First-principles data

Calculations on the reaction Si-CH3 + HF → Si-F + CH4 of one molecule with one Si-CH3 bond in hydrogenated amorphous silicon carbonitride (SiCN:H) with 39% H (modelled as Si36N22C28H54) (at one 1.87 Å bond picked as typical, with the attacked Si bonded to 1 H and 3 C, and the leaving C to 3 H and 1 Si at angles of 105°, 113° and 114° to the bond, at the transition state) with r2SCAN+rVV10 (remark: the glass is a bond-switching model) yield an imaginary frequency ωi of the unstable mode in an otherwise rigid glass of 518 1/cm, a distance between the attacked Si and the leaving C of 2.16 angstrom, a distance between the attacked Si and the F of the molecule of 2.26 angstrom, a distance between the attacking molecule's fluorine and the transferring hydrogen of 1.29 angstrom and an internuclear distance r from the migrating H to the leaving-group C of 1.26 angstrom. Calculations on an O atom (bonded to 2 In and 2 Zn; 2.49 Å from the defect) at an O vacancy (charge +2; the missing O was bonded to 2 In and 2 Zn; nearest metals In at 2.4 Å, Zn at 2.5 Å, Zn at 2.5 Å, In at 2.7 Å and Zn at 3.0 Å) in amorphous InGaZnO_x (In/Ga/Zn molar ratio 5/1/3) with r²SCAN (remark: such values missed their lab check; a learned potential made the glass) yield a ¹⁷O NMR quadrupolar coupling parameter C_Q of -2.31 MHz and a η (EFG) of 0.17. With B2GP-PLYP-D3(BJ)//ωB97X-D3(BJ), we obtain for gaseous Hf(OtBu)4 (name: tetrakis(tert-butoxo)hafnium) (remark: not checked against measurements) a vertical ionization potential of 9.01 eV and an IP_ad of 8.59 eV. Calculations on gaseous MoO2Br2 with PBE0-D3(BJ) yield a Mo-O bond length (central atom to ligand) of 1.660 angstrom, a Mo-Br bond length (central atom to ligand) of 2.392 angstrom, a q(Mo) of the central atom, IAO of 1.49 e and a net Bader charge on the Mo center of 2.37 e. With r²SCAN, we obtain for oxygen-site selenium (Se_O) in InGaZnO4 [P2/m] (Ga/Zn row ordering, q = +4, O site with d(Ga–O) = 1.94 Å (×1) and d(In–O) = 2.21–2.23 Å (×3)) (remark: such values missed their lab check, which had only other elements) an initial-state chemical shift of the gallium 2p binding energy for one atom 2.5 Å from the centre of the defect, referenced to the perfect lattice of 1.85 eV, an initial-state chemical shift of the indium 3d binding energy for one atom 2.6 Å from the centre of the defect, referenced to the perfect lattice of 1.63 eV, an initial-state chemical shift of the indium 3d binding energy for one atom 2.7 Å from the centre of the defect, referenced to the perfect lattice of 1.56 eV, an initial-state chemical shift of the indium 3d binding energy for one atom 3.1 Å from the centre of the defect, referenced to the perfect lattice of 1.41 eV, an initial-state chemical shift of the zinc 2p binding energy for one atom 3.4 Å from the centre of the defect, referenced to the perfect lattice of 1.76 eV and an initial-state chemical shift of the indium 3d binding energy for one atom 3.6 Å from the centre of the defect, referenced to the perfect lattice of 1.29 eV. Calculations on Ir(111): cyclo[C(CH3)CH2CH2CH2CH]* → cyclo[C(CH3)CH2CH2CHCH]* + H* with harmonic transition-state theory on RPBE//rev-vdW-DF2 yield a base-10 logarithm of the per-site reverse rate constant in s⁻¹ at 300 °C and unit coverages of 5.8 and a log10 of the reactive sticking coefficient at 300 °C of -11.4. Calculations on an O atom (bonded to 3 In and 1 Zn; 3.65 Å from the defect) at an O vacancy (charge +2; the missing O was bonded to 1 In and 2 Zn; nearest metals Zn at 2.2 Å, In at 2.6 Å, Zn at 2.9 Å, Zn at 3.2 Å and In at 3.2 Å) in amorphous InGaZnO_x (In/Ga/Zn molar ratio 3/1/2) with r²SCAN (remark: such values missed their lab check; a learned potential made the glass) yield a ¹⁷O NMR quadrupolar coupling parameter C_Q of 2.54 MHz and a η (EFG) of 0.41. With binary-encounter-Bethe (BEB) theory on Hartree-Fock orbitals with an ωB97M-V threshold, we obtain for gaseous Fe(CO) (name: carbonyliron) (remark: not checked against measurements; Hartree-Fock's electronic state may differ from DFT's; a ground state's spin is unsure) an electron-impact total ionization cross section (TICS) at 50 eV of 6.37 Å², an electron-impact total ionization cross section (TICS) at 70 eV of 6.67 Å², an electron-impact total ionization cross section (TICS) at 100 eV of 6.58 Å², an electron-impact total ionization cross section (TICS) at 200 eV of 5.53 Å², an electron-impact total ionization cross section (TICS) at 500 eV of 3.50 Å² and an electron-impact total ionization cross section (TICS) at 1000 eV of 2.21 Å². With scalar-relativistic PBE0, we obtain for the H + Ru system (two neutral atoms in free space) (lowest state found, head-on (180° c.m. scattering), c.m. energies) (remark: not checked against measurements) a distance of closest approach at 1000 eV of 0.1886 angstrom and a distance of closest approach at 3000 eV of 0.101 angstrom. Calculations on diffusion of subsurface H toward the Cu(110) surface (H coverage 1.8 nm⁻², lowest-energy subsurface site (depth ≤ 2.15 Å) → lowest-energy adsorption site) with r2SCAN+rVV10 on rescaled rev-vdW-DF2 geometries yield an overall ΔE‡ (no ZPE correction) of 0.41 eV. With rev-vdW-DF2, we obtain for the band of the antisymmetric N-H stretch of NH2 bonded to Si (2 modes per cell) at the reacting site after the step N-MoF5* + NH3 → N-MoF4(NH2)* + HF (earlier: MoF6 binds at N-H and loses F as HF; one surface proton had also moved) on (0001) face of beta-Si3N4 carrying 6.0 NH2 sites and 6.0 NH sites per nm² (cell covering 1.5 square nanometres) (remark: the product may have lower forms) an average bond length for the stretching mode of 1.020 angstrom. Calculations on inward diffusion of N at the stepped Mo(321) surface (1.8 N atoms/nm², from its most stable site on the surface to that up to 2.15 Å deep) with rev-vdW-DF2 yield an overall ΔE‡ (no ZPE correction) of 2.34 eV, a zero-point energy (ZPE) contribution to the activation barrier of 0 eV and an attempt frequency ν0 (T = 300 °C) of 5.2e+12 s⁻¹. Calculations on the reaction AlH(CH3)2* → Al(CH3)2* + H* on Al/Co-terminated CoAl(110) with harmonic transition-state theory on r2SCAN+rVV10//rev-vdW-DF2 (remark: the same calculation in rev-vdW-DF2 missed its lab check on barriers; it probably has a faster way to split; the slab's lower magnetic state isn't used) yield a log10 of the forward rate constant in s⁻¹ at 200 °C of 13.0, a log10 of the forward rate constant in s⁻¹ at 300 °C of 13.1, a log10 of the forward rate constant in s⁻¹ at 400 °C of 13.1, a base-10 logarithm of the per-site reverse rate constant in s⁻¹ at 300 °C and unit coverages of 12.7 and a log10 of the reactive sticking coefficient at 300 °C of 0.0. With harmonic transition-state theory on RPBE//rev-vdW-DF2, we obtain for the reaction Co(tmeda)* → Co(CH3N(CH2)CH2CH2N(CH3)CH3)* + H* on Co/Si-terminated CoSi(100) (tmeda: tetramethylethylenediamine) a log10 of the forward rate constant in s⁻¹ at 200 °C of 5.9, a log10 of the forward rate constant in s⁻¹ at 300 °C of 7.0, a log10 of the forward rate constant in s⁻¹ at 400 °C of 7.8 and a base-10 logarithm of the per-site reverse rate constant in s⁻¹ at 300 °C and unit coverages of 6.0. Calculations on the reaction [C4H7O2]* + Ru(EtCp)2 → EtCp* + [C4H7O2]Ru(EtCp)* (Ru(EtCp)2 = bis(ethylcyclopentadienyl)ruthenium) at a full inhibitor layer of butanoic acid (bound by nPrCOOH → C4H7O2* + ½ H2; 6.3 per nm²) on Ru (0001), bare (cell footprint 1.57 nm²) with r2SCAN+rVV10 (remark: not checked against measurements; a structure isn't fully relaxed; a surface atom is drawn up, over an unknown barrier; from a constrained structure, not a true saddle) yield an energy of the transition state with respect to the separated reactants of 10.94 eV and an activation barrier from the adsorbed state of 11.48 eV. Calculations on oxygen-site carbon (C_O) in m-HfO2 (4e site, 3×Hf + 1×O coordination, d_avg = 2.19 Å, optimal growth limit for incorporation, with μ_C − μ_C(elemental) = 0 eV and μ_O − μ_O(elemental) = -4.62 eV) with r2SCAN with HSE06 band edges (remark: an unsure finite-size correction; not checked against measurements) yield a formation energy at the VBM for charge state +4 of -5.90 eV. Calculations on O/Al(100) (fcc Al) at 15.7 O atoms/nm² after random deposition and annealing (average of 2 samples, 128 Å² surface supercell) with PBEsol + Boltzmann transport (remark: the same calculation in r2SCAN missed its lab check) yield a diffusivity of surface scattering, 1 - p (0 if perfectly specular) of 0.611 and an excess resistivity × film thickness per surface, thick-film limit of 6.47 μΩ cm nm. Calculations on oxygen-site arsenic (As_O) in wurtzite BeO [P63mc] with DD-RSH-CAM (remark: an unsure finite-size correction; the host's gap may be too wide; this method missed its lab check) yield a (5+/2+) charge transition level above the VBM of 3.68 eV and a (5+/2+) charge transition level below the CBM of 7.99 eV. With HSE06 (partly with r2SCAN force constants) + T-matrix, we obtain for boron-site arsenic (As_B) in zinc blende BP (+1 charge state with 1 unpaired e⁻) (remark: not checked against measurements; leaves out scattering by the defect's spin or reorientation; from a small supercell, whose images affect the defect strongly) a resonant frequency of phonon–defect scattering of 4.1 THz. With PBEsol ΔSCF on r2SCAN+rVV10 geometries, we obtain for a C atom (bonded to 3 H and In; one of 2 alike) of intact adsorbed InMe3 on clean (010) face of orthorhombic NiSi (Pnma, shortest axis b) (θ = 0.89 nm⁻²) (remark: its lab check passed, but had no case like this; the thin slab distorts; the surface is metastable, as it has a lower form; partly dissociated, with a bond stretched by over 18%; at best metastable, as a reacted form is lower) an EB(C 1s) (EF = 0, calibrated to one experimental line) of 283.39 eV. With LAK on r2SCAN geometries, we obtain for an O atom (bonded to 4 Zn; 3.24 Å from the defect) at an O vacancy holding two H (charge 0; as two H on metals; the missing O was bonded to 2 Ga and 1 Zn; nearest metals Ga at 1.8 Å, Zn at 1.9 Å, Ga at 2.2 Å, Zn at 3.2 Å and Ga at 3.2 Å) in amorphous Ga-Zn mixed oxide with a molar Ga-to-Zn ratio of 1:1 (remark: such values missed their lab check; a learned potential made the glass) a ¹⁷O NMR quadrupolar coupling parameter C_Q of 2.86 MHz. Calculations on outward diffusion of C at the W(110) surface (1.8 C atoms/nm², from its most stable site up to 2.15 Å deep to that on the surface) with r2SCAN+rVV10 + harmonic transition-state theory on rescaled rev-vdW-DF2 geometries and vibrations yield a decadic logarithm of the 200 °C rate coefficient in s⁻¹ of 1.7, a decadic logarithm of the 300 °C rate coefficient in s⁻¹ of 3.7 and a decadic logarithm of the 400 °C rate coefficient in s⁻¹ of 5.1. Calculations on a Zn atom (neighbours O at 1.90, 1.95 and 2.00 Å; H at 1.69 Å; nearest metal In at 3.06 Å; 1.69 Å from the defect) at interstitial H (charge -1; as H on metal; nearest metals Zn at 1.7 Å, In at 1.8 Å, Zn at 2.5 Å, In at 2.8 Å and Zn at 3.3 Å) in amorphous In-Zn oxide (In:Zn = 1:1) with HSE06 on r2SCAN geometries (remark: such values missed their lab check; a learned potential made the glass; usually not the lowest form at this charge) yield a C_Q (e²qQ/h) of ⁶⁷Zn of -18.2 MHz and a η (EFG) of 0.83. With r2SCAN + Boltzmann transport with a constant mean free path, we obtain for bcc Rb (r2SCAN lattice parameters and atomic positions) (remark: not checked against measurements) a transverse Lorentz-force magnetoresistance Δρ/ρ (mean over three axes, B × MFP = 100 T nm) of 0.00 %, a transverse Lorentz-force magnetoresistance Δρ/ρ (mean over three axes, B × MFP = 1000 T nm) of 0.013 %, an orbital magnetoresistance with field parallel to current (average of three axes, B times mean free path = 100 T nm) of 0.00 % and an orbital magnetoresistance with field parallel to current (average of three axes, B times mean free path = 1000 T nm) of 0.006 %. Calculations on gaseous Ir(acac)(cod) (acac: acetylacetonate, cod: 1,5-cyclooctadiene) with ωB97M-V//PBE0-D3(BJ) yield a multiplicity of the lowest-energy spin state of 1. Calculations on the band of the Si-O stretch of OH bonded to Si (mixed with the motion of the slab's own bonds; 2 modes per cell) at the reacting site after the step O-MoCl4* + H2O → O-MoCl3(OH)* + HCl (earlier: MoCl5 binds at O-H and loses Cl as HCl) on α-cristobalite SiO2(101) with 4.9 single silanols per nm² (1.6 nm² cell) with rev-vdW-DF2 (remark: not checked against measurements; the product may have lower forms) yield an integrated IR absorption intensity per cell, polarised along the surface normal of 35 km/mol. With HSE06 on r2SCAN geometries, we obtain for a Ga atom (bonded to 4 O; 2.41 Å from the defect) at interstitial H (charge -1; as a hydroxyl; nearest metals Ga at 2.4 Å, In at 2.6 Å, Ga at 2.9 Å, Ga at 3.0 Å and Ga at 3.1 Å) in amorphous In-Ga mixed oxide with a molar In-to-Ga ratio of 1:1 (remark: such values missed their lab check; a learned potential made the glass; metals trap two of the electrons, and in HSE06 such forms are almost never as stable as charge +1; includes a lasting rearrangement of the glass) a ⁷¹Ga quadrupolar coupling constant C_Q of 31.0 MHz. With HSE, we obtain for germanium-site potassium (K_Ge) in α-GeTe a shortest K–Te separation, defect charge -1 of 3.20 angstrom and a K dopant offset from the lattice site at q = -1 of 0.21 angstrom. With HSE06 on r2SCAN+rVV10 geometries, we obtain for a 5-layer stack of WS2 in AbA BcB CbC BaB AcA stacking (site order: bottom to top, uppercase = anion) (remark: not checked against measurements) a calculated Eg of 1.66 eV. With TASK on r2SCAN geometries, we obtain for the shifted antiphase boundary (APB) on the (110) plane of CdS [F-43m] (after in-plane rigid-body translation from the ideal structure, repeat period 30 Å) (remark: not checked against measurements) a calculated Eg without the fault of 2.653 eV. Calculations on the S + Ti system (two neutral atoms in free space) (lowest-lying state found, unrestricted orbitals) with scalar-relativistic r2SCAN yield a ⟨S²⟩(R = 0.15 Å) of 0.00, a ⟨S²⟩(R = 0.2 Å) of 0.00, a ⟨S²⟩(R = 0.25 Å) of 0.00, a ⟨S²⟩(R = 0.3 Å) of 2.00, a ⟨S²⟩(R = 0.35 Å) of 0.00 and a ⟨S²⟩(R = 0.4 Å) of 0.00. With harmonic transition-state theory on RPBE//rev-vdW-DF2, we obtain for the reaction Cu(CH3N(CH3)CH2C(CH3)O)(dmap)* → Cu(dmap)* + CH3N(CH3)CH2C(CH3)O* on Al-terminated θ-CuAl2(001) (dmap: 1-dimethylamino-2-propoxide) (remark: a bond is so stretched that an adsorbate may be little more than its pieces; an earlier saddle may be higher) a log10 of the forward rate constant in s⁻¹ at 200 °C of 5.9, a log10 of the forward rate constant in s⁻¹ at 300 °C of 7.1 and a log10 of the forward rate constant in s⁻¹ at 400 °C of 7.9.